DFT results

| crystal | case | functional | remark | ⁷⁵As principal hyperfine coupling constant of smallest magnitude [MHz] | arsenic-75 hyperfine tensor eigenvalue with the middle absolute value [MHz] | principal HFCC A(⁷⁵As), greatest in magnitude [MHz] |
|---|---|---|---|---|---|---|
| gallium arsenide (GaAs) | Ga-site vacancy neighboring Ga-site B (V_{Ga}–B_{Ga}), charge 0, spin 3/2, about Cs symmetry, nucleus: As with 4 Ga at 2.45 to 2.47 Å, 8.35 Å from the atom with the most spin | hybrid DFT (HSE06) | the ground state is unsure; the isotropic part lacks core polarization; in a test radical the isotropic part was over 25% off the all-electron value | 4.59 | 5.00 | 20.3 |